First-principles data

$\mathrm{Na_{Cu}}$-$\mathrm{Na_{Cu}}$ in cuprite (Cu$_{2}$O) (in the q = 0 charge state) was studied in r2SCAN (remark: such values missed their lab check, which had only other elements), where its initial-state Cu 2p core-level binding energy shift relative to the pristine crystal for an atom 4.7 Å from the defect center equals -0.50 eV, its initial-state Cu 2p core-level binding-energy shift relative to the perfect crystal, averaged over 2 atoms 5.8 Å from the defect center equals 0.23 eV and its initial-state Cu 2p core-level binding energy shift relative to the pristine crystal for an atom 7.1 Å from the defect center equals 0.41 eV.